compound & system & method & Wiberg bond order from In to the ligand's carboxyl O & lowest Wiberg bond order from In to water & highest Wiberg bond order from In to water \\
\hline
[In(C₇H₅O₂)(H₂O)₅]²⁺ in aqueous solution & octahedral, singlet, ligand bound by 1 carboxyl O; ligand, in any protonation state: benzoate & ωB97M-V/SMD//B3LYP-D4 with no outer waters & 0.42 & 0.31 & 0.34 \\
aqueous [In(C2HO4)(H2O)6]²⁺ & pentagonal bipyramidal, singlet, ligand bound by 1 carboxyl O, protonated at carboxyl O; ligand, in any protonation state: oxalate & ωB97M-V/SMD//B3LYP-D4 with no outer waters & 0.33 & 0.26 & 0.34 \\